When Mn diffusion along the Σ17 (410)[001] symmetric tilt grain boundary in fcc Cu is calculated with GGA-PBEsol (remark: the same calculation in r2SCAN missed its lab check), the Mn–V pair migration energy along [001] (Cu sites) is 0.91 eV and the Mn–V pair migration energy along [1-40] (Cu sites) is 1.41 eV. We ran RPBE on Mn diffusion along the coincidence interface of Cu(111) with C-terminated 3C-SiC(-1-1-1) (matched at 13:9 surface cells, rotated by 13.9°, SiC strained by -1.4% and -1.4%) (remark: the same calculation in r2SCAN missed its lab check; an idealized interface) and found that its Mn–V pair migration energy along [-101] (Cu sites) is 0.66 eV and its Mn–V pair migration energy along [1-21] (Cu sites) is 0.66 eV.